r²SCAN run on MoW3 (Fm-3m, #225) finished: electrons per atom (filled shells, W 5d) = 4.9, band centre from the Fermi level (filled shells, W 5d) = -3.17 eV, electrons per atom (filled shells, Mo 4d) = 5.2, band centre from the Fermi level (filled shells, Mo 4d) = -3.17 eV